Simulation summary

With hybrid DFT (HSE06), we obtain for B on Si's site next to interstitial C in diamond cubic Si (space group Fd-3m) (in its lowest form at each charge) a ΔEf (q = 0) at a hydrostatic volume change ΔV/V0 = -1.5% of -19 meV, a ΔEf (q = 0) at a hydrostatic volume change ΔV/V0 = +1.5% of 18 meV, a ΔEf at -2% biaxial strain in the (001) plane, lowest-energy defect orientation, q = 0 of -339 meV, a ΔEf at +2% biaxial strain in the (001) plane, lowest-energy defect orientation, q = 0 of -132 meV, a ΔE_form (-1% strain, uniaxial stress ∥ [110], q = 0, most stable orientation) of -103 meV and a ΔE_form (+1% strain, uniaxial stress ∥ [110], q = 0, most stable orientation) of -31 meV.